When Al2 Lu1 O6 Y1 in R-3, No. 148 is calculated with SevenNet-l3i5 (machine-learned potential) (remark: without LO-TO splitting), the highest phonon wavenumber at q = 0 (without LO–TO splitting) is 660 cm⁻¹. We ran PBEsol on O8 Si2 Ta1 Y1 in I-4, No. 82 (remark: without LO-TO splitting) and found that its highest phonon wavenumber at q = 0 (without LO–TO splitting) is 861 cm⁻¹. We ran LDA+SOC on Br6 Fr2 K1 Y1 in Fm-3m, No. 225 (remark: without LO-TO splitting) and found that its highest phonon wavenumber at q = 0 (without LO–TO splitting) is 218 cm⁻¹. When InBiO4 in Cmmm (-1.5% biaxial strain in the (001) plane) is calculated with PBEsol (remark: without LO-TO splitting), the highest phonon wavenumber at q = 0 (without LO–TO splitting) is 675 cm⁻¹.